Computed values

1. InGa5P6 (space group P3m1, trigonal): HSE calculated band gap 1.72 eV
2. BaCa3Zn2 (space group P4mm, tetragonal): PET-OMat-S (machine-learned potential) (remark: without LO-TO splitting) highest zone-center phonon 163 cm-1
3. InGa3P4 (space group Pmm2): GFN1-xTB (tight binding) volume 23.1 Å³/atom
4. cubic zinc sulphide, biaxially strained by +0.8% in the (110) plane: QSGW calculated smallest direct gap 4.062 eV [measured: unstrained ZnS (sphalerite, F-43m): band gap 3.6 eV]